Computed values

Within DFT-r2SCAN, Pd3AgCu2 in P-3m1 (+1.2% shear, axes [11-20] and [0001]) (remark: without LO-TO splitting) is found to have a highest zone-center phonon of 245 cm-1.

MgHg3Te4 in P-43m was studied in optB86b-vdW, where its volume equals 35 Å³/atom.

Within PET-OMAD-S (machine-learned potential), TiSiP2 in Pm is found to have a volume of 15 Å³/atom.

Within r2SCAN+D3(BJ)-ATM, Na3Li3TePo2 in Imm2 (remark: doubtful: it includes the strain energy of another functional's geometry) is found to have an energy of mixing from Na6TePo2 and Li6TePo2 in the Immm structure of 42.89 meV/atom.

Within DFT-PBEsol, Mg2Zn3S4Te in R3m (biaxially strained by -1.5% in the (0001) plane) is found to have an energy relative to the unstrained cell of 3.743 meV/atom and a mean in-plane stress, positive in tension of -1.825 GPa.

Mn2FeRu in Pmm2 (at 4 GPa) was studied in rev-vdW-DF2, where its volume equals 11 Å³/atom.

Within DFT-r2SCAN, Cu2NiPbO4 in P2/m (remark: not the ground state; without LO-TO splitting) is found to have a highest zone-center phonon of 665 cm-1.

Within MACE-MPA-0 (machine-learned potential), SrTa2Si2C in P4/mmm is found to have a shear modulus (Hill average) of 66.01 GPa, a Young's modulus (Hill average) of 168.9 GPa, an elastic constant C11 of 276.0 GPa, an elastic constant C12 of 88.47 GPa, an elastic constant C13 of 72.29 GPa and an elastic constant C33 of 166.5 GPa.

Ag2CuPS4 in I-4 was studied in DFT-PBEsol, where its formation energy equals -0.2 eV/atom.

Within PET-OMat-S (machine-learned potential), MgTlBiCl6 in P312 (biaxially strained by +2.4% in the (11-20) plane) is found to have an energy relative to the unstrained cell of 2.377 meV/atom and a mean in-plane stress, positive in tension of 0.497 GPa.

HfAgPtZn in I-4m2 was studied in HISS+SOC, where its density of states within about 0.2 eV of the Fermi level equals 0.401 states/eV per atom and its mean Fermi velocity equals 6.168 10⁵ m/s.

YAl2 in P6/mmm was studied in WC (remark: doubtful), where its density of states within about 0.2 eV of the Fermi level equals 0.376 states/eV per atom.